Relaxed structures from a DFT study of W on Ga's site near the interface of amorphous Al2O3 on amorphous InGa3Zn2O8

They can include metastable forms and reference structures, such as a clean host or a free molecule. Learned potentials proposed many of the starting structures, and made any amorphous part.

A periodic cell (Al104Ga59In20O316WZn40, charge +1), relaxed in HSE06:
540
Lattice="11 11 0 -11 11 0 0 0 25.3497" pbc="T T T"
Ga -2.623 3.929 0.222
O -3.132 9.363 0.227
O 7.859 9.37 0.207
Ga -2.638 14.937 0.212
O 0.279 9.906 0.279
O 0.269 20.901 0.27
In 2.529 3.892 0.406
In 2.525 14.904 0.412
O 5.585 7.2 0.638
O -5.382 7.187 0.727
Zn -3.444 11.309 0.698
Zn 7.528 11.309 0.701
Zn -7.412 11.667 0.672
Zn 3.593 11.693 0.674
Ga -1.413 9.081 0.919
Ga -5.46 16.242 0.931
Ga -1.425 20.088 0.92
Ga 3.459 7.335 0.953
Ga 5.538 16.231 0.954
Ga 3.432 18.337 0.985
O -2.04 5.483 1.14
O 3.686 5.464 1.106
O -2.047 16.487 1.127
O 3.682 16.471 1.123
In -0.011 6.187 1.235
O 1.528 7.718 1.165
O -5.196 14.189 1.188
O 5.777 14.183 1.2
In -0.02 17.195 1.23
O 1.507 18.723 1.175
O -1.981 2.848 1.573
O -2.026 13.851 1.587
O 0.351 0.975 1.749
Zn -0.041 2.863 1.659
O -7.722 10.115 1.75
O 3.292 10.111 1.718
O 0.346 12.001 1.738
O -8.021 13.292 1.663
O 2.963 13.305 1.672
Zn -0.077 13.886 1.657
Zn -9.574 9.715 1.888
Zn 1.449 9.695 1.877
O -2.012 10.538 2.14
O 8.982 10.546 2.128
O -4.708 11.347 2.183
O 6.277 11.356 2.201
O 0.769 4.473 2.326
O -1.12 7.796 2.314
O 0.747 15.482 2.333
O -1.12 18.799 2.317
Ga -4.948 13.091 2.597
Ga 6.056 13.106 2.625
O 3.945 7.803 2.727
Zn -2.691 17.417 2.744
O -5.008 5.502 2.788
Zn -2.692 6.397 2.767
O -7.068 7.812 2.753
O -5.01 16.525 2.757
O 7.256 8.01 3.045
O -3.743 7.988 3.1
Ga -0.703 11.381 3.128
Ga 10.275 11.385 3.155
Zn -2.26 3.665 3.259
Ga -5.382 7.28 3.306
Ga 5.629 7.302 3.311
Zn -2.328 14.663 3.261
Ga 3.866 9.871 3.423
Ga -8.164 12.998 3.444
Ga -7.15 9.863 3.458
In -3.708 9.995 3.458
In 7.3 10.013 3.469
Ga 2.828 13.015 3.453
O 0.391 9.842 3.584
O 0.375 20.842 3.6
O -6.339 13.539 3.835
O 0.937 6.711 3.863
Ga -0.28 8.084 3.938
O -3.724 13.432 3.943
O 4.648 13.539 3.859
O 7.323 13.479 3.891
Zn -6.217 15.579 3.885
Zn 4.792 15.568 3.925
O 0.95 17.729 3.887
Ga -0.286 19.083 3.953
Ga 1.263 4.802 4.069
O 2.898 11.346 4.125
Ga 1.265 15.817 4.069
Zn 2.791 7.119 4.224
O -8.124 11.346 4.151
O -0.993 1.86 4.289
O -2.288 5.228 4.302
O 5.427 9.685 4.349
O -0.993 12.822 4.283
O -2.31 16.233 4.273
Zn 2.807 18.122 4.287
O -5.572 9.732 4.378
O 1.788 2.961 4.552
O 1.755 13.942 4.577
O 3.116 5.215 4.679
O 3.102 16.197 4.663
O -2.374 10.653 4.947
O 8.67 10.677 4.917
O -8.032 8.897 5.015
O 2.963 8.881 4.973
O -5.849 7.183 5.141
O 5.188 7.173 5.134
Zn -9.392 10.308 5.128
Zn 1.629 10.312 5.097
Ga -2.685 12.497 5.205
Ga 8.279 12.521 5.191
Ga -5.496 13.435 5.526
O -0.934 8.047 5.617
Ga 5.406 13.409 5.59
O -5.096 15.246 5.603
O 5.875 15.205 5.647
O -0.967 19.021 5.626
O 0.526 4.69 5.81
Zn -0.295 13.916 5.849
O 0.525 15.699 5.809
Zn -0.356 2.93 5.897
Ga 4.612 8.786 5.912
O 6.566 12.041 5.909
Ga -6.374 8.813 5.95
O -4.348 12.133 6.109
In -3.206 4.919 6.186
In -3.191 15.957 6.163
Zn 4.787 5.833 6.404
Zn 4.812 16.848 6.437
O -2.309 2.83 6.519
In 2.455 3.836 6.482
Zn -0.273 6.338 6.538
O -2.244 13.847 6.485
In 2.446 14.87 6.513
Zn -0.24 17.347 6.569
In -1.902 9.544 6.693
In 9.159 9.588 6.7
O 0.716 10.313 6.742
O -6.93 13.435 6.709
O 0.614 21.246 6.73
O 3.989 13.38 6.775
O 4.533 10.332 6.974
O -6.444 10.398 6.979
O -3.893 9.14 7.241
O 7.115 9.176 7.205
Ga 6.303 10.815 7.291
O 0.981 2.484 7.409
O -1.84 5.749 7.415
Ga -4.681 10.784 7.365
O -1.825 16.73 7.408
O 1.285 7.079 7.457
O 0.963 13.505 7.458
O 1.32 18.04 7.52
O -4.696 16.957 7.64
O -4.68 5.95 7.666
O 4.217 7.921 7.725
Zn 1.598 11.689 7.694
O 3.625 16.065 7.746
O 3.636 5.055 7.773
O -6.746 8 7.763
Ga 0.874 8.782 7.816
Zn -9.515 11.604 7.753
Ga 0.847 19.727 7.858
O 8.937 11.272 8.017
O -2.102 11.254 8.062
O -0.88 8.849 8.446
Ga -6.549 12.859 8.4
O 6.153 12.149 8.544
Ga 4.478 12.848 8.49
In -2.941 13.194 8.466
O -0.908 19.84 8.52
Zn 2.81 6.685 8.579
Ga 3.841 9.664 8.617
In 8.027 13.173 8.594
In 6.252 7.797 8.661
Ga -7.111 9.724 8.652
O -4.861 12.134 8.679
Zn 2.891 17.68 8.702
In -4.797 7.768 8.779
O -7.839 11.678 8.832
O 3.166 11.634 8.862
Ga -5.521 15.744 8.906
O -8.916 9.421 8.978
Ga 5.473 15.782 8.977
O 2.07 9.331 9.076
O -3.815 14.975 9.072
Ga 0.386 2.743 9.17
O -3.853 3.98 9.168
Zn -2.199 5.157 9.19
Ga 0.405 13.716 9.241
Zn -2.071 16.096 9.171
O -1.282 3.332 9.485
O -1.315 14.204 9.527
O 0.35 0.874 9.611
O -5.485 9.66 9.619
O -6.491 14.228 9.624
O 5.353 9.463 9.652
Ga 9.671 10.947 9.716
O 0.301 11.856 9.722
O 4.483 14.247 9.67
Ga -1.38 10.961 9.773
O 1.636 3.914 9.872
O -3.147 7.192 9.933
Ga -1.455 7.88 9.888
O 1.613 14.936 9.902
O -6.117 6.266 9.96
O -3.228 18.339 9.998
Ga -1.497 18.928 10.039
O 5.266 6.059 10.207
O -0.75 6.258 10.297
Zn -9.014 11.014 10.336
O -0.839 17.251 10.255
Zn 1.997 11.019 10.364
O -2.772 12.025 10.533
O 8.446 12.117 10.489
Zn -4.693 11.234 10.55
O 2.436 6.822 10.707
O 2.232 17.874 10.726
Ga 3.121 3.26 10.812
O -1.226 9.467 10.934
Ga 3.094 14.333 10.863
O -1.076 20.534 10.982
In 0.793 5.314 11.194
In 0.74 16.416 11.212
O -7.942 9.804 11.348
Zn -3.837 16.949 11.255
O 3.071 9.856 11.477
Zn 5.624 9.931 11.483
O -8.517 12.689 11.505
In -1.86 2.642 11.62
O 2.422 12.739 11.557
Zn -3.23 6.29 11.739
Ga 4.157 6.313 11.689
In -1.888 13.649 11.651
Ga 4.359 17.366 11.739
Ga 2.237 8.328 11.919
Ga 2.252 19.313 11.934
O -0.005 3.357 12.131
O 3.463 4.579 12.067
O -5.646 12.051 12.053
O -0.073 14.604 12.096
O -2.932 15.477 12.074
O 3.59 15.633 12.079
O -2.759 4.466 12.18
O 5.266 11.765 12.337
O -4.973 6.901 12.395
O 5.945 6.888 12.542
Zn -7.26 11.14 12.555
O -0.575 0.71 12.793
Ga 1.106 1.509 12.773
O 8.318 8.355 12.834
Ga -1.182 9.079 12.757
Zn 3.492 11.3 12.77
O -0.779 12.114 12.764
Ga 0.978 12.602 12.785
Ga -0.743 20.779 12.823
O -2.552 7.85 12.915
O 0.604 8.258 12.882
O -7.482 7.486 13.021
O 3.445 7.458 13.044
O 0.688 19.483 13.03
O 0.664 5.554 13.248
O 0.616 16.74 13.291
W 6.678 8.396 13.391
Ga -4.817 12.911 13.407
Ga -4.311 8.239 13.511
O -8.956 11.05 13.535
Ga 6.238 12.739 13.502
O 1.771 11.072 13.587
O 8.116 12.994 13.637
O -2.985 13.169 13.608
O 6.063 14.566 13.679
O -5.029 14.718 13.686
Zn 4.1 4.156 13.803
O -4.478 10.03 13.772
Zn 4.211 15.129 13.801
Al -3.2 15.172 13.803
Al 0.151 3.993 13.887
Al -3.158 4.075 13.853
Al 0.133 15.143 13.865
O 1.353 13.846 14.023
O 1.362 2.714 14.073
Al 0.699 7.006 14.181
O 6.624 10.053 14.191
O -1.303 10.045 14.308
Al 0.695 18.16 14.277
Ga -1.592 11.989 14.525
O -1.476 3.997 14.617
O 9.676 10.07 14.563
O -1.507 15.109 14.58
Ga 9.4 11.942 14.735
O -3.508 5.59 14.812
Al -7.247 7.512 14.846
O -3.528 16.688 14.777
Al 3.673 7.518 14.893
O 4.184 5.732 15.046
O 4.222 16.719 15.028
O -5.187 7.624 15.116
O 5.725 7.697 15.063
O -7.561 9.312 15.121
O 3.305 9.33 15.136
O -5.48 12.383 15.11
O -0.699 7.278 15.175
Al -8.922 10.474 15.17
Al 1.932 10.497 15.229
O 2.03 6.786 15.259
Al -4.532 10.852 15.298
O 5.543 12.428 15.272
O 2.091 17.839 15.264
O -0.694 18.318 15.317
O 3.302 3.444 15.529
O 3.306 14.461 15.525
Al -5.139 16.83 15.635
Al -5.116 5.825 15.664
Al -2.22 6.491 15.724
Al -1.056 8.996 15.733
Al 6.445 10.972 15.688
Al 1.512 2.502 15.845
O 0.817 4.285 15.825
O -0.481 12.953 15.813
Al 1.469 13.551 15.803
O 0.817 15.336 15.837
Al 2.528 16.161 15.843
Al -2.238 17.52 15.752
O -0.44 1.92 15.921
Al 2.511 5.13 15.867
O -2.924 11.378 15.873
Al -1.028 20.006 16.01
O 0.741 20.64 16.033
O -2.663 8.236 16.099
O 0.575 9.683 16.097
O 8.089 11.412 16.095
O -8.66 11.955 16.08
O 2.278 11.996 16.067
Al -6.183 13.716 16.174
O -2.722 19.229 16.155
Al 4.783 13.763 16.259
Al -1.129 3.597 16.412
Al -1.19 14.588 16.361
O -5.207 9.813 16.529
O -5.158 15.155 16.473
O 5.843 15.172 16.533
Al -4.332 8.243 16.747
O 5.673 9.781 16.664
Al 6.617 8.246 16.805
Al 4.005 9.347 16.804
Al -6.867 9.351 16.766
O -1.927 5.219 16.94
O -2.876 13.877 16.945
O -2.005 16.201 16.931
O -2.828 2.921 17.007
O -6.9 7.634 17.014
O 3.997 7.621 16.968
O -4.217 6.403 17.185
O -4.324 17.419 17.181
Al -3.611 4.47 17.379
Al -3.649 15.422 17.369
Al -2.96 12.209 17.455
O 2.599 5.293 17.606
O 2.83 10.216 17.641
Al 8.048 12.296 17.627
O 2.629 16.319 17.592
O -8.025 10.199 17.659
O -6.599 12.964 17.671
O 4.324 12.981 17.726
O 1.637 2.591 17.777
O 1.58 13.615 17.768
Al 1.225 20.637 17.766
Al 1.085 9.635 17.854
Al -8.22 12.033 17.927
Al 2.696 12.05 17.945
O -0.733 20.153 18.081
O -0.561 3.509 18.217
Al 2.872 6.959 18.153
O -0.641 14.502 18.178
Al 2.926 17.981 18.15
O 1.473 18.973 18.241
O 1.449 7.96 18.252
O -0.691 9.145 18.344
O -4.377 11.622 18.331
O 6.583 11.648 18.349
Al 1.262 4.349 18.404
Al 1.27 15.365 18.352
O 6.914 8.535 18.536
O -4.056 8.555 18.474
O -1.574 11.851 18.49
O 9.484 11.889 18.546
Al 0.046 1.835 18.55
O -10.001 11.228 18.578
O 0.943 11.278 18.614
Al -0.026 12.856 18.565
O 0.193 16.75 18.577
O 0.212 5.757 18.671
Al -1.459 16.081 18.949
Al -1.446 5.086 19.001
Al -3.662 6.857 18.959
Al -0.185 7.472 19.038
Al -3.674 17.833 18.962
Al -0.167 18.453 18.96
O -3.397 4.795 19.103
O -1.927 6.871 19.131
O -3.43 15.817 19.08
O -1.924 17.885 19.078
Al 5.184 12.545 19.247
Al -5.767 12.568 19.215
Al 9.581 10.296 19.341
Al -4.532 10.077 19.395
Al -1.47 10.316 19.42
Al 6.431 10.004 19.545
O -6.181 9.361 19.649
O 4.704 9.374 19.571
O -7.508 11.949 19.669
O 3.43 11.93 19.699
O 3.548 6.783 19.754
O 3.543 17.808 19.771
O 1.992 4.252 20.095
O -4.96 6.446 20.092
O 6.039 6.453 20.13
O -4.937 13.917 20.134
O 6.038 13.912 20.148
O 1.969 15.278 20.072
O 8.095 10.195 20.217
O 0.603 1.913 20.254
O -2.972 10.106 20.257
O 0.537 12.962 20.269
Al -9.893 11.162 20.477
Al 1.043 11.212 20.509
Al -4.782 15.704 20.543
Al 6.224 15.704 20.536
Al -6.005 7.842 20.64
Al 4.954 7.855 20.563
O -8.785 9.754 20.596
O 2.104 9.752 20.594
O -5.207 11.475 20.624
O 5.776 11.466 20.643
O -1.124 4.695 20.713
Al 3.789 10.441 20.679
Al -7.111 10.487 20.678
O -1.135 15.719 20.669
O 0.275 18.508 20.674
Al 3.04 5.507 20.84
O 0.244 7.501 20.753
Al 3.03 16.519 20.831
O -0.431 21.322 20.764
O -0.522 10.444 20.855
Al 1.423 3.034 21.269
Al 1.398 14.071 21.259
O 4.456 4.588 21.392
O 6.346 8.779 21.354
O 4.453 15.617 21.397
Al -4.334 12.818 21.484
Al 6.659 12.814 21.491
Al 0.128 16.842 21.535
Al 1.819 19.162 21.534
Al 0.143 5.817 21.578
Al 1.78 8.173 21.554
O -4.663 8.589 21.615
O 3.678 8.263 21.839
O 1.91 6.28 21.939
O -7.318 8.193 21.885
Al -3.306 9.571 21.913
Al 7.733 9.649 21.866
O 1.883 17.268 21.929
O -3.74 4.893 22.042
O -2.659 13.35 21.972
O 8.331 13.37 21.966
O -3.725 15.878 22.029
Al -2.038 15.222 22.141
Al -2.066 4.218 22.156
O -9.893 11.417 22.271
O 1.098 11.452 22.298
O -8.21 13.435 22.266
O 2.769 13.487 22.267
O 0.552 4.009 22.409
O 0.489 15.017 22.395
O -6.988 10.926 22.486
O 3.975 10.947 22.476
Al -0.293 10.215 22.631
Al -0.273 21.197 22.586
O -1.815 9.06 22.736
Al -6.772 14.38 22.664
Al 4.225 14.408 22.67
O -1.813 20.081 22.701
O -1.131 6.012 22.81
O 7.201 11.145 22.83
O -5.284 13.451 22.846
O -1.141 17.052 22.759
O -3.808 11.107 22.853
O 5.701 13.451 22.851
Al -8.422 11.811 23.05
O 0.904 19.841 23.033
O 0.903 8.866 23.054
Al 2.57 11.86 23.056
O 5.1 6.447 23.318
O -5.923 6.398 23.45
Al 4.281 7.944 23.443
Al -4.348 16.784 23.424
Al -4.352 5.779 23.457
Al -6.705 7.921 23.487
Al -5.531 10.809 23.527
Al 5.459 10.849 23.482
Al -2.475 12.374 23.463
Al 8.547 12.418 23.472
Al -1.669 18.497 23.532
Al -1.671 7.474 23.556
O -1.669 3.719 23.931
O -0.98 11.491 23.897
O 10.034 11.497 23.862
O -1.68 14.779 23.935
O -3.343 7.118 24.041
O 5.495 9.162 24.04
O -3.351 18.146 23.983
Al 0.094 3.964 24.07
O -5.534 9.15 24.149
Al 0.084 14.983 24.07
O -6.88 14.494 24.419
O 4.112 14.491 24.427
O -8.037 8.037 24.637
O 2.969 8.039 24.61
O -8.847 11.534 24.696
O 2.153 11.573 24.705
O -4.294 4.59 24.836
Al 1.132 8.405 24.783
Al -5.235 13.586 24.766
Al 5.763 13.592 24.776
O -4.307 15.618 24.818
Al 1.128 19.403 24.778
O -5.832 11.864 24.901
O 5.172 11.859 24.895
O -3.421 12.917 24.863
O 7.575 12.916 24.872
O 0.97 5.149 25.012
O -0.648 7.711 24.988
Al 6.648 8.216 25.017
O 0.973 16.162 25.008
O -0.664 18.716 24.977
O 0.586 2.59 25.065
Al -4.347 8.194 25.069
O 0.558 13.609 25.068
Al 0.445 0.75 25.224
Al 0.445 11.768 25.229
